Simulation summary

| Compound | Symmetry | Theory | Result | experiment |
|---|---|---|---|---|
| Ca2CuZn | #51 | r2SCAN+rVV10 | mass per unit volume 3.55 g/cm3; signed distance to the hull of all other phases (positive above) 7 meV atom⁻¹; E_coh 2.72 eV/atom; Fermi-level density of states 0.62 per eV per atom | - |
| (HF)3(NF3) | R3 | r2SCAN+D3 | mass per unit volume 1.94 g/cm3; signed distance to the hull of all other phases (positive above) 49 meV atom⁻¹ | - |
| LaAl2Si2 | #164 | r2SCAN+rVV10 | mass per unit volume 3.82 g/cm3; signed distance to the hull of all other phases (positive above) -2 meV atom⁻¹; E_coh 4.73 eV/atom; Fermi-level density of states 0.36 per eV per atom | - |
| CaRh3CdSn | #156 | PBE | mass per unit volume 9.13 g/cm3; signed distance to the hull of all other phases (positive above) -4 meV atom⁻¹; E_coh 4.24 eV/atom; Fermi-level density of states 0.26 per eV per atom | - |
| CaHfPt2As2 | #194 | r2SCAN | mass per unit volume 10.71 g/cm3; signed distance to the hull of all other phases (positive above) 65 meV atom⁻¹; E_coh 5.36 eV/atom; Fermi-level density of states 0.38 per eV per atom | - |
| RbCdHfF7 | #63 | r2SCAN | mass per unit volume 5.28 g/cm3; signed distance to the hull of all other phases (positive above) -4 meV atom⁻¹; E_coh 4.89 eV/atom | - |
| Au3HgBi2 | #166 | r2SCAN | mass per unit volume 14.99 g/cm3; E_coh 2.47 eV/atom; Fermi-level density of states 0.338 per eV per atom | - |
| Ba4Ti5P2O9 | #123 | r2SCAN | mass per unit volume 5.49 g/cm3; signed distance to the hull of all other phases (positive above) 22 meV atom⁻¹; E_coh 6.05 eV/atom; Fermi-level density of states 0.23 per eV per atom | - |
| NbTcSb | #139 | r2SCAN | mass per unit volume 9.10 g/cm3; E_coh 5.17 eV/atom; Fermi-level density of states 0.712 per eV per atom | - |
| ScNHI | #63 | r2SCAN+rVV10 | mass per unit volume 3.93 g/cm3; signed distance to the hull of all other phases (positive above) 72 meV atom⁻¹; E_coh 4.53 eV/atom | - |
| YNb3O6 | #189 | PBE | mass per unit volume 5.94 g/cm3; signed distance to the hull of all other phases (positive above) -37 meV atom⁻¹; E_coh 7.13 eV/atom | - |
| NbTe2Se | #11 | r2SCAN+rVV10 | mass per unit volume 6.70 g/cm3; signed distance to the hull of all other phases (positive above) 109 meV atom⁻¹; E_coh 4.13 eV/atom; Fermi-level density of states 0.43 per eV per atom | - |
| Y2CI2 | #166 | r2SCAN+rVV10 | mass per unit volume 5.47 g/cm3; signed distance to the hull of all other phases (positive above) -7 meV atom⁻¹; E_coh 5.07 eV/atom | - |
| CsCa(CO3)F | #187 | r2SCAN | mass per unit volume 3.70 g/cm3; signed distance to the hull of all other phases (positive above) 64 meV atom⁻¹; E_coh 5.38 eV/atom | - |
| LiSrGe2 | Pnma | r2SCAN+rVV10 | mass per unit volume 4.36 g/cm3; E_coh 3.54 eV/atom; Fermi-level density of states 0.253 per eV per atom | - |
| Lu2IrHg | #123 | r2SCAN | mass per unit volume 14.58 g/cm3; signed distance to the hull of all other phases (positive above) -9 meV atom⁻¹; E_coh 4.85 eV/atom; Fermi-level density of states 0.58 per eV per atom | - |
| CaAu2Al | #194 | r2SCAN+rVV10 | mass per unit volume 9.40 g/cm3; signed distance to the hull of all other phases (positive above) 7 meV atom⁻¹; E_coh 4.08 eV/atom; Fermi-level density of states 0.34 per eV per atom | - |
| CsPCl6 | #148 | r2SCAN+rVV10 | mass per unit volume 2.97 g/cm3; E_coh 2.73 eV/atom | - |
| Pd3Si | #140 | r2SCAN | mass per unit volume 10.09 g/cm3; E_coh 4.77 eV/atom; Fermi-level density of states 0.158 per eV per atom | Pd3Si (Fe3C type, Pnma): density 10.12 g/cm³ |
| LiP | #14 | r2SCAN | mass per unit volume 2.01 g/cm3; signed distance to the hull of all other phases (positive above) -8 meV atom⁻¹; E_coh 3.09 eV/atom | density 2.022 g/cm³ (LiAs type, single crystal, X-ray density, X-ray diffraction) |
| RhNbO4 | #109 | r2SCAN | mass per unit volume 6.41 g/cm3; E_coh 5.94 eV/atom | - |
| Pd3Bi | Pmma | r2SCAN | mass per unit volume 12.69 g/cm3; E_coh 3.89 eV/atom; Fermi-level density of states 0.431 per eV per atom | - |
| LiTaMoO6 | #60 | r2SCAN | mass per unit volume 6.32 g/cm3; signed distance to the hull of all other phases (positive above) 50 meV atom⁻¹; E_coh 6.10 eV/atom | - |
| BaSr3Cu8O16 | #81 | r2SCAN | mass per unit volume 5.61 g/cm3; signed distance to the hull of all other phases (positive above) 15 meV atom⁻¹; E_coh 4.45 eV/atom | - |
| Ag3SbSe4 | #31 | r2SCAN+rVV10 | mass per unit volume 6.06 g/cm3; signed distance to the hull of all other phases (positive above) 46 meV atom⁻¹; E_coh 3.01 eV/atom | - |
| beta-MnO2 | P42/mnm | r2SCAN+U | mass per unit volume 5.21 g/cm3 | density 5 g/cm³ (pyrolusite) |
| Sr2OsH6 | #225 | r2SCAN | mass per unit volume 5.58 g/cm3; signed distance to the hull of all other phases (positive above) -191 meV atom⁻¹; E_coh 3.55 eV/atom | - |
| K3TlCl4 | #221 | optB86b-vdW | mass per unit volume 3.09 g/cm3; signed distance to the hull of all other phases (positive above) 2 meV atom⁻¹ | - |
| CsHfIO6 | #13 | r2SCAN+rVV10 | mass per unit volume 6.24 g/cm3; signed distance to the hull of all other phases (positive above) 39 meV atom⁻¹; E_coh 4.75 eV/atom | - |
| MgAuGe | F-43m | PBE | mass per unit volume 7.91 g/cm3; signed distance to the hull of all other phases (positive above) 51 meV atom⁻¹; E_coh 3.11 eV/atom; Fermi-level density of states 0.35 per eV per atom | - |
| Ca7Mg5Te4O24 | P-4 | r2SCAN | mass per unit volume 4.66 g/cm3; signed distance to the hull of all other phases (positive above) 26 meV atom⁻¹; E_coh 5.01 eV/atom | - |
| BaAl6Ge2 | #123 | PBEsol | mass per unit volume 4.11 g/cm3; Fermi-level density of states 0.42 per eV per atom | - |